ordered spinel Li2NiMn3O8 was studied in r2SCAN+U, where its K_0 equals 138 GPa.
Within r²SCAN, Ge3 N4 (space group I-43d) is found to have a K_0 of 206 GPa. When Ge3 N4 (γ, spinel, Fd-3m) is measured, the bulk modulus is 295 GPa (equation of state).